Simulation summary

CH3CHCHC(ads) → CH2CHCHC(ads) + H(ads) on the Ru(0001) surface / rev-vdW-DF2 / r(C···H) of the scissile bond in the transition structure: 1.38 Å / magnitude of the TS imaginary frequency with the slab atoms held fixed: 577 cm⁻¹ / q_Bader(ads) at the TS: -0.62 e / ΔZPE‡ (forward): -0.12 eV